Calculated properties

Calculations on h-Al2Ti (-1% biaxial strain in the (100) plane) with AM05 yield a theoretical band gap of 0.0 eV. With PBEsol+SOC, we obtain for WAl5 intermetallic in R32 (+1.2% uniaxial strain along [1-100]) a theoretical band gap of 0.0 eV. With OFR2, we obtain for francium lutetium silver iodide (Fr2LuAgI6) in Fm-3m a theoretical band gap of 2.3 eV. Calculations on SrRhNi intermetallic in Imma with HSE06 yield a theoretical band gap of 0.0 eV. With DD-r²SCANH, we obtain for tungsten nitride (WN2) in Fd-3m (+3.6% biaxial strain in the (001) plane) a theoretical band gap of 1.1 eV. Calculations on Al4TeSeS2 in R3m (at 2 GPa) with r²SCAN+rVV10+SOC yield a theoretical band gap of 0.3 eV. Calculations on CaIrRuSn2 intermetallic in I-4m2 with revTPSS yield a theoretical band gap of 0.0 eV. Calculations on La2Au intermetallic in P-3m1 with HSE06 yield a theoretical band gap of 0.0 eV. Calculations on lithium mercury lead oxide (Li2HgPbO4) in I-42m with r2SCAN (remark: doubtful: it relaxed to a cell whose proportions differ from the given one's by over 8%) yield a theoretical band gap of 0.5 eV. With HSE06, we obtain for β-cristobalite SiO2 in I-42d (+1% uniaxial strain along [100]) a theoretical band gap of 7.5 eV. Measurements on unstrained SiO2 (quartz, P3121) find a band gap of 9.0 eV (approximate). With HSE06, we obtain for Sc3Rh2 in P-3m1 a theoretical band gap of 0.0 eV. With HSE06, we obtain for Al2Ga5As4Sb3 in R3m a theoretical band gap of 0.3 eV. With HSE06, we obtain for cadmium selenide (CdSe) in P4_2/mnm (+1.2% shear strain between [110] and [001]) a theoretical band gap of 1.6 eV. In the lab, unstrained CdSe (wurtzite, P63mc) shows a band gap of 1.73 eV (at Γ). Calculations on W2CuAl5 intermetallic in P4/mmm with HSE06 yield a theoretical band gap of 0.0 eV. With PBEsol, we obtain for Pt3S2Se4 in P3m1 a theoretical band gap of 0.0 eV. Calculations on barium iridium silver carbide (Ba2IrAgC) in P4/mmm with optB88-vdW yield a theoretical band gap of 0.0 eV. Calculations on Ga4S4TeSe in Imm2 with DD-r²SCANH yield a theoretical band gap of 3.6 eV. With r2SCAN, we obtain for yttrium molybdenum boride (YMo2B6) in P6/mmm (on the lattice of YNb2B6) a theoretical band gap of 0.0 eV. Calculations on ordered Rb0.5Li0.5Cl in P4/nmm with HSE06 yield a theoretical band gap of 6.1 eV. With HSE06, we obtain for Ga2AlBAs4 in P3m1 (on the lattice of Ga2AlBP4) a theoretical band gap of 0.9 eV. With HSE06, we obtain for SrTa2O6 in C2/m a theoretical band gap of 5.8 eV. As measured, SrTa2O6 (phase not stated) has a band gap of 4.4 eV (powder). Calculations on calcium nitride (CaN6) in Fddd with RS-DDH yield a theoretical band gap of 6.2 eV. Calculations on Cs2ZrI6 in Fm-3m with PBEsol yield a theoretical band gap of 1.7 eV. With PBEsol, we obtain for MgZn2P2 in P-3m1 a theoretical band gap of 0.5 eV. Calculations on TiMo2Sn intermetallic in Ama2 with HSE03 yield a theoretical band gap of 0.0 eV. With r²SCAN+rVV10, we obtain for SrBaO4 in C2/m a theoretical band gap of 2.9 eV. With HISS, we obtain for γ-TiAl in P4/mmm a theoretical band gap of 0.0 eV. Experiment gives TiAl (phase not stated) a band gap of 0 eV (metallic, no gap). Calculations on MoW3Se2Te6 in P3m1 (+2.4% uniaxial strain along [1-100], other dimensions held) with PBEsol yield a theoretical band gap of 0.3 eV. With HSE06, we obtain for TiVC in Pmn21 a theoretical band gap of 0.0 eV. Calculations on Sc3Pd2Zn intermetallic in P4/mmm with HISS yield a theoretical band gap of 0.0 eV.